According to DFT-PBEsol, Sc2In2AlN5 [C2/m] has a transverse elastic wave velocity in the polycrystal of 4.506 km/s and a Debye temperature derived from elastic moduli of 665.0 K.
At the SevenNet-0 (machine-learned potential) level, Ti$_3$TaNb$_2$W$_3$Al$_3$ [Imm2] shows a transverse elastic wave velocity in the polycrystal of 1.277 km/s and a Debye temperature derived from elastic moduli of 170.1 K.